pyrite-type PbO2 in Pa-3, No. 205 / DFT-r2SCAN / theoretical density: 10.28 g cm⁻³ / E_hull (compound itself excluded from the hull): 35 meV/atom / cohesive energy per atom: 3.76 eV atom⁻¹ / total DOS at the Fermi energy: 0.04 per eV per atom; vs measured: PbO2 (P42/mnm): cohesive energy 3.34 eV per atom (heats of formation); PbO2 (plattnerite, P42/mnm): density 9.42 g/cm³ (natural mineral)
monoclinic Si3F10 in Cm, No. 8 / r²SCAN+D4 / theoretical density: 2.37 g cm⁻³ / E_hull (compound itself excluded from the hull): 43 meV/atom
cubic AlGaAu in F-43m, No. 216 / DFT-r2SCAN / theoretical density: 8.90 g cm⁻³ / E_hull (compound itself excluded from the hull): 3 meV/atom / cohesive energy per atom: 3.64 eV atom⁻¹ / total DOS at the Fermi energy: 0.28 per eV per atom
BaAl2Si2 in Pnma / DFT-r2SCAN / theoretical density: 3.51 g cm⁻³ / E_hull (compound itself excluded from the hull): -88 meV/atom / cohesive energy per atom: 4.08 eV atom⁻¹ / total DOS at the Fermi energy: 0.071 per eV per atom
rhombohedral ZrBeTe in R-3m, No. 166 / rev-vdW-DF2 / theoretical density: 5.96 g cm⁻³ / E_hull (compound itself excluded from the hull): 238 meV/atom / total DOS at the Fermi energy: 0.90 per eV per atom
hexagonal SnHgBa in P-6m2, No. 187 / DFT-r2SCAN / theoretical density: 7.31 g cm⁻³ / cohesive energy per atom: 2.59 eV atom⁻¹ / total DOS at the Fermi energy: 0.32 per eV per atom
La8CoO in P-3m1 / DFT-r2SCAN / theoretical density: 6.08 g cm⁻³ / E_hull (compound itself excluded from the hull): 73 meV/atom / cohesive energy per atom: 4.47 eV atom⁻¹ / total DOS at the Fermi energy: 0.89 per eV per atom
K2MnWO5 in P4mm / r²SCAN+U / theoretical density: 5.21 g cm⁻³ / E_hull (compound itself excluded from the hull): 141 meV/atom
orthorhombic WI2Br2 in Cmmm, No. 65 / r²SCAN+U+rVV10 / theoretical density: 5.98 g cm⁻³ / E_hull (compound itself excluded from the hull): 84 meV/atom
rhombohedral PdGeI6 in R3, No. 146 / rev-vdW-DF2 / theoretical density: 5.65 g cm⁻³ / E_hull (compound itself excluded from the hull): 38 meV/atom
tetragonal MnSiN2 in I-42d, No. 122 / DFT-r2SCAN / theoretical density: 4.36 g cm⁻³ / cohesive energy per atom: 5.42 eV atom⁻¹; vs measured: MnSiN2 (β-NaFeO2 type, Pna21): density 4.22 g/cm³ (directly measured, not X-ray)
GaSe5SCl3 in Cm / rev-vdW-DF2 / theoretical density: 3.03 g cm⁻³